NaIn2I2Cl (space group C2/c, no. 15) / PBEsol (remark: doubtful: the cell and its end members may not have kept one structure) / energy of mixing ΔE_mix (reference states: NaIn2I3 and NaIn2Cl3, both in space group Immm): -18.58 meV per atom